Calculated properties

We ran r²SCAN+rVV10 with HSE06 band edges on a hexagonal LaBr3(10-11)/cubic Ge(100) stack (remark: this method missed its lab check) and found that its hole barrier from LaBr3 into Ge is -3.23 eV and its electron barrier from Ge into LaBr3 is 0.51 eV.
When AlCoFe2 (P4mm) is calculated with r²SCAN + spin-orbit coupling, the orbital magnetic moment of cobalt with spins along [110] is 0.065 μB.
When CoAgLiF6 (C2/c) is calculated with r²SCAN+U, the ΔHf is -2.11 eV atom⁻¹.
When ZnFeIrO6 (P-31c) is calculated with r²SCAN+U, the asymmetry parameter of the electric field gradient at Fe is 0.43.
We ran r2SCAN on CeBa2Rb3O6 (C2/m) and found that its spin-wave stiffness constant D is 692 meV Å² and its magnetic exchange stiffness (Aex) is 1.1 pJ/m.
We ran r2SCAN on Cu2(PO4)(OH) (P21/c) (at 300 K) and found that its lattice contribution to the thermal conductivity parallel to a is 1.2 W/(m K) and its κL,c is 1.3 W/(m K).
When Al3Rh4Mn (Pmmm) is calculated with r²SCAN + spin-orbit coupling, the manganese orbital moment m_orb for S ∥ a is 0.018 μB and the orbital moment of Mn for c-axis magnetisation is 0.017 μB.
When VCeNa2O4 (P2/m) is calculated with r²SCAN + spin-orbit coupling, the anisotropy constant K is 0.53 MJ/m³ and the MCA energy is 0.34 meV per magnetic atom.
We ran r²SCAN+U on Rb2NaNiF6 (I4/mmm) and found that its in-plane (ab) electron effective mass is 3.5 m_e.
We ran r²SCAN+rVV10 with HSE06 band edges on R3m BaTiO3(11-20) on Fm-3m PbTe(110) (remark: this method missed its lab check) and found that its electron barrier from PbTe into BaTiO3 is 0.73 eV.
We ran r²SCAN+rVV10 on AuBa5P (P2_1/m) and found that its electric field gradient Vzz at Au is -14.8 ×10²¹ V/m², its asymmetry parameter of the electric field gradient at Au is 0.24, its magnitude of e²qQ/h at the Au site is 195 MHz and its position of the highest-frequency peak in the gold NQR spectrum is 98.7 MHz.
When V2BiLaO8 (I-4m2) is calculated with r2SCAN, the hole-polaron mass m_pol is 7.7 m_e.